amorphous phase of In-Ga-Zn-O with 2:1:1 cation stoichiometry, O atom (bonded to 2 In and 1 Zn; to 2 In and 2 Zn without the defect; 3.30 Å from the defect) at an O vacancy holding one H (charge -1; as H on metal; the missing O was bonded to 4 In; nearest metals In at 1.9 Å, In at 2.4 Å, In at 2.7 Å, In at 2.9 Å and In at 3.5 Å)
functional: r2SCAN meta-GGA
remark: such values missed their lab check; a learned potential made the glass; it may ionize in a larger cell; metals trap two of the electrons, and in HSE06 such forms are almost never as stable as charge +1
C_Q(¹⁷O): 4.44 MHz
η<sub>Q</sub>: 0.72

monoclinic gallia, H<sub>i</sub>-C<sub>O</sub> complex, charge +1, at a 3-fold site of O, C1 symmetry, local vibrational mode: the 2nd highest of 4, a bend or wag of H across its bond to O
functional: RPBE at r²SCAN's lattice
harmonic wavenumber for a supercell of 80 lattice sites with single-k-point sampling: 1340 1/cm

amorphous phase of In-Ga-Zn-O with 10:1:1 cation stoichiometry, O atom (bonded to 3 In at 2.10 to 2.15 Å) (the higher in coupling of 2 such), pristine, quenched model 2
functional: r²SCAN with semicore states
remark: such values missed their lab check; a learned potential made the glass
C_Q(¹⁷O): 4.90 MHz

gas-phase reaction InCl2(NC4H8) → InCl2 + NC4H8, NC4H8: pyrrolidino
functional: a collision-limit estimate on ωB97M(2)//PBE0-D3(BJ)
remark: not checked against measurements
upper bound on log10(k∞/s⁻¹) at 200 °C: -6.7
upper bound on log10(k∞/s⁻¹) at 300 °C: -2.0
upper bound on log10(k∞/s⁻¹) at 400 °C: 1.2

AlHMe2 adsorbed on Ru(0001), with a quarter layer of O in hcp hollows (2×2), coverage 0.99 per nm², reacted: split into AlCH4 (on O and Ru) and CH3 (on Ru), 1 Al-C bond opened
functional: vdW-DF2
remark: not checked against measurements; counts from the monomer, though the vapour can be largely dimers; other products may be lower
reactive adsorption energy from the gas (negative if exothermic): -1.61 eV

4H-carborundum [P6<sub>3</sub>mc, No. 186], Ba<sub>Si</sub>, lattice site of multiplicity 2 and Wyckoff letter a, bonded to 4 C, bond lengths averaging 1.88 Å
functional: HSE06 hybrid DFT
remark: the host's gap may be too narrow
(+1/+2) double donor level above the valence band: 0.53 eV
(+1/+2) double donor level below the conduction band: 2.61 eV
(0/+1) donor level above the valence band: 1.08 eV
(0/+1) donor level below the conduction band: 2.06 eV
(-1/0) acceptor level above the valence band: 1.45 eV
(-1/0) acceptor level below the conduction band: 1.69 eV

bond cleavage in isolated GeCl<sub>2</sub>(CO)⁻ giving GeCl<sub>2</sub>⁻ + CO
functional: ωB97M-V//ωB97X-D3(BJ)
remark: not checked against measurements
D(0 K): 0.01 eV

zincblende aluminium arsenide [F-43m, No. 216], H<sub>i</sub>-O<sub>As</sub> complex, lowest-energy structure taken separately for each charge
functional: DD-r²SCAN
remark: not checked against measurements
trace of the relaxation volume tensor for q = +2, E<sub>F</sub> at the VBM: 3.3 Å3
ΔV<sub>rel</sub> (q = +2, E<sub>F</sub> = E<sub>C</sub>): -2.6 Å3
(dE_f/dε_∥)_min over orientations, (001) biaxial strain, tension positive, q = +2, E<sub>F</sub> = E<sub>VBM</sub>: -53 meV/%
largest (most positive) strain derivative of the formation energy among defect orientations, (001) biaxial tension, charge state +2, Fermi level at the valence band maximum: 56 meV/%
lowest slope of formation energy vs. tensile strain among defect orientations, uniaxial stress along [110], charge +2, Fermi level at the valence band maximum: -27 meV/%
max ∂E<sub>form</sub>/∂ε for [110] uniaxial stress, tension positive, maximum taken over orientations, charge state q = +2, ε<sub>F</sub> = VBM: 72 meV/%

amorphous In-Zn-O with In:Zn = 1:2, O atom (bonded to 3 In and 1 Zn; 3.08 Å from the defect) at an O vacancy (charge 0; the missing O was bonded to 2 In and 3 Zn; nearest metals Zn at 2.0 Å, In at 2.0 Å, Zn at 2.1 Å, In at 2.2 Å and Zn at 2.5 Å)
functional: LAK on r²SCAN geometries
remark: such values missed their lab check; a learned potential made the glass; it may ionize in a larger cell; the sign means little, as η is near 1
C_Q(¹⁷O): -2.77 MHz

amorphous InGaZnO4 of low density (5.53 g/cm³), Zn atom (bonded to 5 O; 3.58 Å from the defect) at an O vacancy holding one H (charge -1; as H on metal; the missing O was bonded to 2 In, 1 Ga and 1 Zn; nearest metals Zn at 1.6 Å, In at 2.0 Å, In at 2.7 Å, Ga at 3.3 Å and Zn at 3.4 Å)
functional: LAK on r²SCAN geometries
remark: such values missed their lab check; a learned potential made the glass; metals trap two of the electrons, and in HSE06 such forms are almost never as stable as charge +1; includes a lasting rearrangement of the glass
C_Q(⁶⁷Zn): 13.9 MHz

monoclinic ordered Hf<sub>0.5</sub>Zr<sub>0.5</sub>O<sub>2</sub> [Pc, No. 7], Co<sub>Hf</sub>, spin-polarized, total moment 5 μB at charge state 0 and 4 μB at charge state -1
functional: DD-r²SCAN
remark: the same atoms are lower as another defect; the host also self-traps holes; such values missed their lab check
vertical emission energy for radiative capture of a hole by the defect in charge state -1: 0.30 eV
vertical valence-band-to-defect transition energy, initial charge 0: 2.67 eV

substitutional Si on the S site in freestanding 1T-HfS<sub>2</sub> monolayer
functional: HSE06 hybrid DFT
remark: a shallow level, mostly set by the cell's size; depends on the cell's size; one charge is never the lowest in HSE06 (negative U); such values missed their lab check
(+1/+2) double donor level above the valence band: 1.57 eV
(+1/+2) double donor level below the conduction band: 0.62 eV
ε(+2/+1) vs. vacuum: -5.49 eV

polar orthorhombic (Pca21) HfO2 with C on 3.12% of the cation sites, stress-free, one quasi-random Hf31CO64 cell, single domain, axis 1 the long one and 3 along the polarization as counted from fluorite
functional: DFT-LDA
remark: not checked against measurements
piezoelectric tensor component d<sub>33</sub>: -1.7 pm/V
piezoelectric tensor component d<sub>31</sub>: -1.5 pm/V
piezoelectric tensor component d<sub>32</sub>: -1.8 pm/V
piezoelectric tensor component d<sub>15</sub>: -1.6 pm/V
piezoelectric tensor component d<sub>24</sub>: 6.8 pm/V
d<sub>33</sub>,f of a substrate-clamped film along the c axis: -2.86 pm/V

orthorhombic hafnium diphosphide (HfP<sub>2</sub>) [Pnma, No. 62], DFT-r2SCAN optimised structure, b<sub>0</sub> < a<sub>0</sub> < c<sub>0</sub>
functional: r²SCAN + Boltzmann transport with a constant mean free path
remark: not checked against measurements
[ρ(B) − ρ(0)]/ρ(0) (orbital, B ⊥ J, mean of three axes, Bλ = 100 T nm): 2.9 %
[ρ(B) − ρ(0)]/ρ(0) (orbital, B ⊥ J, mean of three axes, Bλ = 1000 T nm): 92 %
orbital Δρ<sub>∥</sub>/ρ<sub>0</sub> averaged over three axes at Bℓ = 100 T·nm: 1.2 %
orbital Δρ<sub>∥</sub>/ρ<sub>0</sub> averaged over three axes at Bℓ = 1000 T·nm: 24 %

amorphous phase of In-Ga-Zn-O with 5:1:6 cation stoichiometry, O atom (of those within 4 Å) whose 1s level changes most at interstitial H (charge -1)
functional: HSE06 on r²SCAN geometries
remark: such values missed their lab check; a learned potential made the glass; some sites include a lasting rearrangement of the glass; most sites probably have a lower form
¹⁷O NMR quadrupolar coupling magnitude abs(C_Q), averaged over 16 sites: 3.20 MHz
smallest magnitude of C_Q = e²qQ/h for ¹⁷O among 16 sites: 1.14 MHz
highest absolute value of C_Q(¹⁷O) across 16 sites: 5.81 MHz
variability (1 SD) in the magnitude of the ¹⁷O QCC (C_Q) across 16 sites: 1.36 MHz
¹⁷O C_Q magnitude (mean of the 3 sites with 2 In and 2 Zn neighbors): 2.82 MHz
¹⁷O C_Q magnitude (mean of the 3 sites with 1 In and 3 Zn neighbors): 3.11 MHz

cubic gallium monophosphide, H<sub>i</sub>, charge 0, spin 1/2, about C3v symmetry, nucleus: Ga with 4 P at 2.35 to 2.38 Å and 1 H at 2.53 Å, 3.9 Å from the atom with the most spin, mean of 3 alike
functional: r²SCAN on HSE06 geometries
remark: this charge is never the stable one; the isotropic part lacks core polarization; in a test radical the isotropic part was over 25% off the all-electron value
isotropic hyperfine parameter a(⁶⁹Ga): 239 MHz
dipolar hyperfine coupling T(⁶⁹Ga) (A∥ = A<sub>iso</sub> + 2T): 8.47 MHz

bare Mo(110) surface, reaction [C4H9O3P]H* + Ru(EtCp)2 → [C4H9O3P]Ru(EtCp)* + EtCpH (Ru(EtCp)2 = bis(ethylcyclopentadienyl)ruthenium) at a full inhibitor layer of butylphosphonic acid (bound by BuPO3H2 → PC4H10O3* + ½ H2; 5.9 per nm²), less one molecule per cell,, surface cell area 1.54 nm², p = 10 Pa
functional: transition-state theory on r²SCAN+rVV10
remark: not checked against measurements; from a constrained structure, not a true saddle; the reference layer relaxed to a lower form; with estimated vibrations
log10 of the pre-exponential factor for the reaction from the adsorbed state in s⁻¹ at 250 °C: 12.9
log10(k/s⁻¹) from the adsorbed state at 250 °C: -50.9

a-SiO<sub>2</sub> with an OH site density of 4.1 sites/nm², (cyclopentadienyl)trimethoxohafnium adsorbed on a full inhibitor layer of (dimethylamino)trimethylsilane (bound by SiMe3(NMe2) + H* → SiC3H9* + C2H7N; 2.8 per nm²), surface cell area 1.45 nm², p = 10 Pa
functional: transition-state theory on HSE06-D3(BJ)//r²SCAN+rVV10
remark: not checked against measurements; one patch of a glass that a learned potential made; the slab has a lower form; with estimated vibrations
common logarithm of the fraction of sites occupied by the intact molecule at equilibrium at 250 °C, disregarding reactions: -7.9

InGaZnO<sub>4</sub> (R3m) containing 1.4×10²¹ cm⁻³ of F_O defects (2.78% of O sites), crystal with Ga and Zn in separate layers, periodic array of neutral dopants, site beside 1 Ga and 3 Zn, at the undoped r2SCAN lattice, site symmetry m, no spin-orbit coupling
functional: LAK on r²SCAN geometries
remark: not checked against measurements; another form is close in energy, and other methods may prefer it
n/N<sub>D</sub>: 1

solid W(C9H12)(CO)3 (C9H12 has SMILES [CH2-]CCC[c-]1cccc1), molecular solid, P21/c, 4 f.u. per primitive cell
functional: PBE0-D4//rev-vdW-DF2
remark: the same calculation in rev-vdW-DF2 missed its lab check on differences between like compounds
magnitude of the static lattice energy (vibrations neglected): 97.6 kJ mol⁻¹
enthalpy of sublimation at 298 K, estimated as the static sublimation energy minus 2RT: 92.7 kJ mol⁻¹
ΔE<sub>disp</sub> (D4 part of the static sublimation energy): 98.0 kJ mol⁻¹

single Sr adatom on suspended graphene with a 555-777 divacancy (3 pentagons, 3 heptagons), at the first-order saddle point of the penetration path
functional: r²SCAN+rVV10
atom–sheet distance, measured from the sheet's mid-plane: 0.10 Å
electrons lost by Sr according to Bader charge analysis: 1.45 e
Hirshfeld magnetic moment of Sr: 0.06 μB
total spin moment M<sub>tot</sub>: 0 μB
shortest Sr–C distance d<sub>min</sub>: 2.22 Å
deformation energy, E<sub>def</sub>, of the 2D sheet: 11.06 eV

wurtzite-structure AlN containing 16.7 at.% zinc and 16.7 at.% silicon relative to total cations, (0001) film, -2% epitaxial strain, one Al<sub>32</sub>Zn<sub>8</sub>Si<sub>8</sub>N<sub>48</sub> SQS supercell, single-domain state
functional: GGA-PBEsol
remark: not checked against measurements
stress-form piezoelectric constant (e33): 0.94 C/m2
stress-form piezoelectric constant (e31): -0.70 C/m2
stress-form piezoelectric constant (e15): -0.48 C/m2
effective piezoelectric stress coefficient e<sub>31</sub>,f of a clamped film: -0.95 C/m2

gas-phase reaction Pb(OH)2 → Pb(OH) + OH
functional: PBE0-D3(BJ)
remark: not checked against measurements
bond dissociation enthalpy (BDE) at 298 K: 319.7 kJ mol⁻¹
reaction entropy at 298 K and 1 bar: 144 J/(mol K)

a proton bound to O at the 180° domain wall on (100) in polar orthorhombic (Pca21) HfO2, with the tetragonal pattern reversed and the polar layers in register, charge +1, defect at (0.25, 0.25, 0.25) of the non-polar parent's cell, 4-fold O site, one defect per 51 Å² of wall, wall moving with oxygen crossing the cation plane
functional: PBEsol on r²SCAN+rVV10 geometries
remark: not checked against measurements
ΔE‡ for motion of the undefected domain wall, same area of wall: 0.103 eV